{"formula": "Al1 Ga2 Te3", "sg": "C2/m", "case": "neutral Ga vacancy (V_Ga)", "xc": "DFT-r2SCAN", "net moment change per monovacancy (ΔM_vac) [Bohr magnetons]": 0.07}
{"formula": "O1 Pb1 Y2", "sg": "P4/nmm", "case": "neutral Y vacancy (V_Y)", "xc": "DFT-r2SCAN", "net moment change per monovacancy (ΔM_vac) [Bohr magnetons]": 0.00}